First-principles data

r2SCAN+rVV10 predicts that Cs2NaLuBi2 intermetallic (space group Ibam) has a shortest Lu–Bi bond length of 3.04 Å, a shortest Na–Bi bond length of 3.28 Å and a shortest Cs–Bi bond length of 3.97 Å.
r2SCAN+U+rVV10 gives mercury vanadium chloride (HgVCl2) (space group P-3m1) an in-plane (ab) hole effective mass of 0.47 m_0 and a c-axis hole mass mh,c of 14 m_0.
r2SCAN+rVV10 predicts that Cr2S2IBr (space group Pmm2) has an electron mass parallel to the b-axis of 0.25 m_0, an electron effective mass along a of 7.3 m_0 and an electron effective mass along [001] of 33 m_0.
r2SCAN gives RbSb2(C2O4)F5 (space group P212121) a formation energy of -1.99 eV/atom.
r2SCAN predicts that the 193Ir Mössbauer spectrum of Zr3Rh2IrGa3 (space group P-62m) has an Ir isomer shift relative to Ir metal of 0.69 mm/s.
r2SCAN predicts that Mn2Rh3Pt3 intermetallic (space group Pmmm) has an average atomic basin volume of manganese from Bader analysis of 9.6 Å³, an average atomic basin volume of rhodium from Bader analysis of 14.8 Å³ and an average atomic basin volume of platinum from Bader analysis of 17.0 Å³.
r2SCAN gives potassium nonahydridorhenate (space group P-62m) a c-axis hole mass mh,c of 3.4 m_0.
r2SCAN+rVV10 gives CsBiHgTe3 (space group Cmcm) an E above hull of 0.0 meV/atom, an E_coh of 2.51 eV/atom, a density ρ of 6.87 g cm⁻³ and a ΔHf (incl. SOC) of -0.544 eV/atom.
r2SCAN gives Ba8Pt3Si43 (space group R32) an occupation n_5p per Ba atom of 6.0, a barycentre of the filled part of the Ba 5p band referenced to the Fermi energy of -14.42 eV, an occupation n_5d per Pt atom of 9.1, a barycentre of the filled part of the Pt 5d band referenced to the Fermi energy of -4.13 eV, an occupation n_3p per Si atom of 3.0 and a barycentre of the filled part of the Si 3p band referenced to the Fermi energy of -4.37 eV.
r2SCAN predicts that Ti4Ga2CO (space group P-3m1) has a Fermi-level DOS projected onto Ti 3d orbitals (per eV per Ti atom) of 0.66, a Fermi-level DOS projected onto Ga 4s orbitals (per eV per Ga atom) of 0.010, a Fermi-level DOS projected onto Ga 4p orbitals (per eV per Ga atom) of 0.11, a Fermi-level DOS projected onto C 2p orbitals (per eV per C atom) of 0.023 and a Fermi-level DOS projected onto O 2p orbitals (per eV per O atom) of 0.090.
r2SCAN predicts that MnPdAuZn intermetallic (space group I-4m2) has an average atomic basin volume of manganese from Bader analysis of 10.9 Å³, an average atomic basin volume of palladium from Bader analysis of 17.8 Å³, an average atomic basin volume of gold from Bader analysis of 20.5 Å³ and an average atomic basin volume of zinc from Bader analysis of 11.7 Å³.
r2SCAN gives NbPdPt (space group Cmcm) an average interband dielectric loss factor ε″ over the 800–2500 nm band of 34.
r2SCAN gives barium platinum zirconium oxide (Ba2PtZrO6) (space group Fm-3m) a formation energy of -2.69 eV/atom.
r2SCAN predicts that Ca2Pd4Ge3Si (space group P-4m2) has an interband part of Im ε(ω) at a photon energy of 0.5 eV of 43, an interband part of Im ε(ω) at a photon energy of 0.75 eV of 59, an interband part of Im ε(ω) at a photon energy of 1 eV of 36, an interband part of Im ε(ω) at a photon energy of 1.25 eV of 33, an interband part of Im ε(ω) at a photon energy of 1.5 eV of 20 and an interband part of Im ε(ω) at a photon energy of 2 eV of 10.
r2SCAN predicts that Ta3Ni2Pt3 (space group Immm) has an average atomic basin volume of tantalum from Bader analysis of 13.1 Å³, an average atomic basin volume of nickel from Bader analysis of 11.7 Å³ and an average atomic basin volume of platinum from Bader analysis of 18.5 Å³.
r2SCAN shifted to the HSE06 gap gives strontium platinum phosphide (SrPt4P6) (space group C2/c) a long-wavelength limit of the optical refractive index n∞ of 3.95, a high-frequency dielectric constant of 15.6, an index of refraction n for 589 nm light of 4.67, a long-wavelength birefringence of 0.128, a Δn at 589 nm of 0.255 and an optical absorption edge at 1 μm⁻¹ (direct transitions only) of 1.10 eV.
r2SCAN gives the Mössbauer hyperfine parameters of 119Sn in Heusler ScPd2Sn a Sn Mössbauer isomer shift with respect to CaSnO3 or SnO2 of 1.42 mm/s and a Sn Mössbauer ΔEQ of 0.00 mm/s.
r2SCAN gives Rh2PdAl8 intermetallic (space group P-1) a formation energy of -0.59 eV/atom.
r2SCAN gives Pd3Ag4Au (space group Immm) a ⟨q_Bader⟩(Pd) of -0.11 e, a ⟨q_Bader⟩(Ag) of 0.14 e and a ⟨q_Bader⟩(Au) of -0.23 e.
r2SCAN predicts that LaIn2 intermetallic (space group P6/mmm) has a DOS(EF) of 0.54 per eV per atom.
r2SCAN gives Mg6NiPd5 (space group Cmmm) a rigidity modulus of 36.0 GPa, a Young's modulus (Y) of 96.8 GPa, a Poisson ratio of 0.34, a density ρ of 6.63 g cm⁻³, a bulk modulus (K) of 103 GPa and an elastic anisotropy (universal index) of 3.6.
r2SCAN+rVV10 gives C4N5S3Cl3 (space group P21/m) a formation energy of 0.13 eV/atom.
r2SCAN gives Ni11As8 (space group P41212) a width of the energy range where the principal components of Re ε differ in sign of 0.00 eV and an average interband dielectric loss factor ε″ over the 800–2500 nm band of 50.
r2SCAN+rVV10 gives Sc3BiSb2 (space group Immm) a shortest Sc–Sb bond length of 2.93 Å and a shortest Sc–Bi bond length of 2.95 Å.